Computed values

compound	symmetry	case	functional	remark	result
anatase-type TiO2 with Ti-site co-doping by 1 Sc and 1 P per 8 formula units	-	lowest arrangement found, stress-free, space group Cm, the ideal anatase cell's axes a ≤ b, single domain at 0 K and fixed strain	DFT (LDA)	the same calculation in r2SCAN+rVV10 missed its lab check	⟨εs⟩ 26.2; static relative permittivity along the a axis 31.5; total (electronic + ionic) dielectric constant along b 28.4; static k value in the c direction 18.8
IGZO	R3m	substitutional lanthanum impurity at the zinc site, ordered model, charge +1, no free-carrier scattering, averaged over directions	PBEsol (partly with r2SCAN force constants) + T-matrix and Boltzmann transport	the same calculation in r2SCAN missed its lab check on dopants that give free carriers; the defect's scattering is probably a little low; the real, disordered material conducts heat much less well	n_defect for a 10% reduction in κL at 300 K 7.6e+18 cm⁻³; n_defect for a 50% reduction in κL at 300 K 2e+20 cm⁻³
quartz (silicon(IV) oxide)	P3221	substitutional lead impurity at the silicon site, charge 0, atom: O with 1 Si at 1.62 Å and 1 Pb at 2.01 Å, 2.0 Å from the defect	PBEsol ΔSCF on r2SCAN geometries	such values missed their lab check	O 1s core-level binding energy shift from the defect-free crystal -0.89 eV
Cl–Ba pair (neutral atoms, isolated)	-	lowest electronic state found, head-on collision, by centre-of-mass energy	scalar-relativistic Hartree-Fock	not checked against measurements	apsis of the collision at 1000 eV 0.594 Å; apsis of the collision at 3000 eV 0.4022 Å
wurtzite-structure Al0.67Sc0.33N containing 4.17 at.% magnesium and 4.17 at.% silicon relative to total cations	-	stress-free, one quasi-random Al28Sc16Si2Mg2N48 cell, single domain	r2SCAN+rVV10	-	e33 (clamped-ion) -0.52 C/m²; relaxed-ion minus clamped-ion piezoelectric constant e33 2.99 C/m²; frozen-ion elastic constant C33 364 GPa
m-hafnium(IV) oxide	-	copper interstitial, net spin 0 μB at charge +1 and 1 μB at charge 0	hybrid DFT (HSE06)	one charge is never the lowest (negative U)	mass-weighted lattice relaxation ΔQ between the +1 and 0 charge states 3.00 amu^½ Å; max. atomic displacement, +1/0 0.18 Å
w-GaN(0001) parallel-plate capacitor (MoSi2(110) plates, shorted, V = 0)	-	8 cation planes thick, tetragonal MoSi2 strained to fit the film, single domain, planes counted from the interface that the polarization points away from	r2SCAN+rVV10	not checked against measurements; the electrode is strained by up to 5.8%; an electrode reconstructed; an interface reacted	cation ⟨q_Bader⟩ in cation layer 1 1.60 e; cation ⟨q_Bader⟩ in cation layer 2 1.62 e; cation ⟨q_Bader⟩ in cation layer 3 1.62 e; cation ⟨q_Bader⟩ in cation layer 4 1.62 e; cation ⟨q_Bader⟩ in cation layer 5 1.62 e; cation ⟨q_Bader⟩ in cation layer 6 1.62 e
surface-bound Ru(CH2C(CH)CH2)(CO)3 on ruthenium (0001)	-	-	rev-vdW-DF2	a ligand is bound by another atom than usual	shortest Ru(adsorbate)–Ru(surface) bond length 2.60 Å; d_min(C–Ru), adsorbate C to surface Ru 2.04 Å; d_min(H–Ru), adsorbate H to surface Ru 1.95 Å; maximum C–H bond distance in the adsorbate 1.16 Å; r_max(C–C), adsorbate-internal bonds 1.47 Å; maximum Ru–C bond distance in the adsorbate 2.15 Å
ligand-exchange pathway from InCl3 + Al(C2H5)3 to In(C2H5)Cl2 + Al(C2H5)2Cl in the gas phase	-	-	PW6B95-D3(BJ)//ωB97X-D3(BJ)	not checked against measurements	enthalpy of reaction at 298 K -80.3 kJ/mol
wet-etch step in which aqueous HF2⁻ breaks the Si-O bond of the SiO2 cluster model Si(OSiH3)(OH)F-OSiH3	-	3 further explicit waters, etchant at 1 mol/L, associative path	ωB97M-V/C-PCM//B3LYP-D4	this method missed its lab check; the change with temperature is unreliable	base-10 logarithm of the per-bond Eyring rate in s⁻¹ at 80 °C and an etchant concentration of 1 mol L⁻¹ 4.7
an O vacancy with added 2 F near the interface of amorphous Al2O3 on amorphous InGaZn4O7	-	0.2 Å into the amorphous InGaZn4O7 from interface 2	hybrid DFT (HSE06)	one site in one model	total spin magnetic moment (q = 0) 0.00 Bohr magnetons
clean Si(001)-2×1, calculated in a cell of four dimers	-	reaction Si2H6(g) → Si2H5* + H* (dissociative adsorption) at the two atoms of one dimer (bare Si and bare Si), 1.18 nm² cell	HSE06-D3(BJ)//r2SCAN+rVV10	r2SCAN+rVV10 missed its lab check on barriers	activation energy from the adsorbed state 0.15 eV; transition state energy with respect to the isolated reactants -0.61 eV; reverse activation barrier Ea(rev) 2.09 eV; max(Ej − Ei) over all states i and later states j of the reaction path 0.15 eV
gas-phase dissociation BF3(py)⁻ → BF3⁻ + pyridine	-	py: pyridine	ωB97M-V//ωB97X-D3(BJ)	not checked against measurements	reaction energy for dissociation at 0 K 2.52 eV
gas-phase dissociative ionization e⁻ + Rh(iPr-amd)(CO) → Rh(CO) + iPr-amd⁺ (rearranged) + 2 e⁻	-	iPr-amd: N,N'-diisopropylacetamidinato	B2GP-PLYP-D3(BJ)//ωB97X-D3(BJ)	not checked against measurements	thermodynamic threshold energy at 0 K 8.90 eV
bare Mo(110) surface	-	bis(acetylacetonato)dioxomolybdenum adsorbed on a full inhibitor layer of bis(dimethylamino)dimethylsilane (bound by SiMe2(NMe2)2 → SiC6H17N2* + ½ H2; 2.0 per nm²), less one molecule per cell,, 1.54 nm² cell	r2SCAN+rVV10	not checked against measurements	E_ads of the molecule (negative = bound) -5.74 eV
wolfram	Im-3m	ledge along [1-10] on the (110)-oriented surface, unreconstructed, one layer high, from the vicinal (7 7 -2) surface with terraces 11.1 Å wide	LDA on rescaled PBEsol geometries	such dipoles came out smaller than the few measured ones	step-edge dipole p_step per unit cell along the step (positive if the work function drops) 0.360 D